First-principles data

the gas-phase oxidative addition Ru(CO)3 + GeH4 → RuH(GeH3)(CO)3
functional: ωB97X-D3(BJ)
interatomic distance of the former Ge–H bond in the product: 2.88 Å
MBO(Ge···H) for the cleaved bond in the product: 0.00
length of the new ruthenium–germanium bond in the reaction product: 2.49 Å
Mayer bond order of the new Ru-Ge bond in the product: 0.71
length of the new ruthenium–hydrogen bond in the reaction product: 1.54 Å
Mayer bond order of the new Ru-H bond in the product: 0.90

w-aluminum nitride, carbon incorporated on the nitrogen sublattice neighboring gallium incorporated on the aluminum sublattice (CN–GaAl), charge 0, spin 1/2, about C1 symmetry, nucleus: Al with 3 N at 1.87 to 1.89 Å and 1 C at 2.04 Å, 2.04 Å from the atom with the most spin
functional: r²SCAN on HSE06 geometries
remark: the isotropic part lacks core polarization
isotropic ²⁷Al HFCC: 53.6 MHz
²⁷Al dipolar hyperfine coupling b (A<sub>∥</sub> = a<sub>iso</sub> + 2b): 17.7 MHz

gaseous ZrCl3(NHMe), name: trichloro(methylamido)zirconium
functional: G0W0@ωB97X-D3(BJ)//ωB97X-D3(BJ)
remark: not checked against measurements
binding energy of occupied level 1, counted from the highest, with levels of like energy grouped: 10.1 eV
binding energy of occupied level 2, counted from the highest, with levels of like energy grouped: 11.6 eV
binding energy of occupied level 3, counted from the highest, with levels of like energy grouped: 11.9 eV
binding energy of occupied level 4, counted from the highest, with levels of like energy grouped: 12.1 eV
binding energy of occupied level 5, counted from the highest, with levels of like energy grouped: 12.4 eV
binding energy of occupied level 6, counted from the highest, with levels of like energy grouped: 12.9 eV

vitreous GeSe, reaction Ge-Ge + NH3 → Ge-NH2 + H-Ge of one molecule with one Ge-Ge bond, one bond chosen as typical (2.6 Å), attacked Ge coordinated by 3 Se and 1 Ge, leaving Ge by 2 Se and 1 Ge, angles to the bond 94°, 103°
functional: r²SCAN on r²SCAN+rVV10 geometries
remark: not checked against measurements; a learned potential made the glass; other bonds change too
pre-reactive complex energy relative to the separated reactants (free molecule and empty glass): 0.62 eV

Ir(111) (clean), band of the in-plane vibration of H bonded to three Ir (mixed with the rock of CH2 bonded to two Ir; the higher in wavenumber of 2 such; one mode per cell) at the reacting site after the step Me* → CH2* + H* (earlier: Me is adsorbed alone), cell area 1.0 nm²
functional: r²SCAN+rVV10
remark: such values missed their lab check in r2SCAN+rVV10; other bonds also changed, which the equation doesn't show; the product may have lower forms
harmonic vibrational wavenumber ν̃: 715 cm-1
harmonic frequency ω of the deuterated analog (D for H): 507 cm-1

fluorinated monoclinic HfO2(-111), with 18.3 F per nm², reaction Hf(hfac)3* + F* + Hhfac(g) → Hf(hfac)4* + HF(g) at a top Hf atom (originally bonded to 6 F; already out on the surface, 6.3 Å from its lattice site), in a rebuilt form of the surface, 1.31 nm² cell
functional: RPBE//r²SCAN+rVV10
remark: not checked against measurements; crowded by its periodic images; the surface has many rebuilt forms, and lower ones may exist; the surface is metastable, as it has a lower form
reaction energy of the ligand's uptake: 1.35 eV

GaAs (gallium arsenide) in F-43m, no. 216, ordered alloy with Mn on 1 of 8 Ga sites, F-43m Ga<sub>7</sub>MnAs<sub>8</sub> simulation cell, zero net charge
functional: RPBE
average lattice constant a (per host unit cell): 5.803 Å

the reaction CH3C(CH2)OH* → CH3C(CH)OH* + H* on Al/Cu-terminated η2-CuAl(001) (axes b < c < a)
functional: harmonic transition-state theory on rev-vdW-DF2
remark: this method missed its lab check on barriers
log10 of the forward rate constant in s⁻¹ at 200 °C: -0.9
log10 of the forward rate constant in s⁻¹ at 300 °C: 1.7
log10 of the forward rate constant in s⁻¹ at 400 °C: 3.6
log10(k<sub>rev</sub>/s⁻¹) at 300 °C, per site at unit coverages: 5.0
log10 of the reaction probability per gas-surface collision at 300 °C: -1.7